Computed values

Ag3BiSe4 in P-43m, No. 215 by HSE06 → calculated band gap 0.00 eV
Ta2FeCoNi4 in Cmmm, No. 65 by r²SCAN+rVV10 → net magnetic moment 0.41 μB/atom
Cs2KAg3C6 in C2/m, No. 12 by HSE06 → calculated band gap 3.46 eV
MoTaW4 in Cmmm, No. 65 by optB86b-vdW → calculated band gap 0.00 eV